First-principles data

r²SCAN predicts that FePt6In [#123] has a plasma frequency of 3.73 eV, a rms Fermi velocity of 3.44 ×10⁵ m/s, a resistivity times mean free path of 13.4 ×10⁻¹⁶ Ω m², a lowest plasma frequency of 3.41 eV, a highest plasma frequency of 3.88 eV and a resistivity times mean free path along best axis of 12.3 ×10⁻¹⁶ Ω m².
HSE predicts that LaBO3 [#2] has a computed band gap of 6.83 eV.
r²SCAN+rVV10 shifted to the HSE06 gap gives AuSCl [#2] a computed onset above band gap of 0.28 eV, an onset of direct absorption at 10 per μm of 1.65 eV, a direct absorption at 589 nm of 27 per μm and an efficiency of an ideal solar cell 0.5 μm thick by direct absorption of 24.0 %.
r²SCAN gives L12 Pt3Sn an interband ε2 (0.5 eV) of 10, an interband ε2 (0.75 eV) of 13, an interband ε2 (1 eV) of 15, an interband ε2 (1.25 eV) of 26, an interband ε2 (1.5 eV) of 28 and an interband ε2 (2 eV) of 46.
r²SCAN+U predicts that Bi2MnScO6 [#15] has a mean Bader basin volume (Bi) of 18.6 Å³, a mean Bader basin volume (Mn) of 8.1 Å³, a mean Bader basin volume (Sc) of 8.4 Å³ and a mean Bader basin volume (O) of 12.8 Å³.
r²SCAN+rVV10 predicts that LaTh4Se5 [C2/m] has a colour CIELAB (L*) of 80, a colour CIELAB (a*) of 3, a colour CIELAB (b*) of 40 and a colour CIELAB (C*) of 40.
r²SCAN gives LaRhAuSi2 [I-4m2] an electrons per atom (filled shells, Au 5d) of 9.5, a band centre from the Fermi level (filled shells, Au 5d) of -5.78 eV, an electrons per atom (filled shells, Si 3p) of 2.9 and a band centre from the Fermi level (filled shells, Si 3p) of -3.70 eV.
r²SCAN predicts that FeIr2Pd [#166] has a formation energy of -0.02 eV/atom.